compound; symmetry; case; theory; calculated band gap [eV]; observed
Zr3AgZn2; P4/mmm, #123; +0.8% biaxial strain in the (001) plane; r²SCAN+rVV10; 0.00; -
Ti2Rh; I4/mmm, #139; -2.4% biaxial strain in the (001) plane; LAK; 0.00; unstrained Ti2Rh (phase not stated): band gap = 0 eV (a metal, no gap)
GeSb4STe6; P-3m1; -; hybrid DFT (HSE06); 0.48; -
NbWRu6Si4; I4/mmm, #139; at 4 GPa; DFT (LDA); 0.00; -
wurtzite ZnO; P63mc, #186; -0.5% uniaxial strain along [1-100]; hybrid DFT (HSE06); 2.35; unstrained ZnO (P63mc): band gap = 3.25 eV
Ti6PtAu; Pm-3, #200; on the lattice of Ti6PtIn; LDA+SOC; 0.00; -
ordered AlP0.5Sb0.5; Pmc21, #26; -1% biaxial strain in the (001) plane; hybrid DFT (HSE06); 1.47; -
SeO2; Pmc21; +2% uniaxial strain along [010]; TASK; 4.69; -
Ba4Tl3InBi3As; Cm, #8; -; hybrid DFT (HSE06); 0.92; -
Rb2AuH5; I4mm, #107; +3.6% biaxial strain in the (001) plane; HISS+SOC; 2.94; -
Cu2ZnSnS3Se; P1; +2% uniaxial strain along [010]; r²SCANh; 0.99; -
CaMgTe2; R-3m, #166; -1.2% biaxial strain in the (0001) plane; ωB97X; 6.57; -
NbRuRhCu; Pmmm, #47; -; hybrid DFT (HSE06); 0.00; -
YScAsTe; R3m, #160; -; LDA (VWN); 0.00; -
In5N2P2As; R3m; +0.8% biaxial strain in the (0001) plane; hybrid DFT (HSE06); 0.00; -
ordered Cd0.75Zn0.25Se; R3m, #160; at 2 GPa; hybrid DFT (HSE06); 1.64; -